Computed values

Crystal, System, Method, Remark, Stable charge state q at EF = EV (ZnO) [e], Stable charge state for the Fermi level at the ZnO conduction band minimum [e]
an O vacancy near the interface of amorphous Al2O3 on ZnO(11-20), "2.4 Å into the ZnO from interface 2, at a site bonded to 4 Zn", HISS, one site in one model; shallow levels aren't counted, 2, 0.00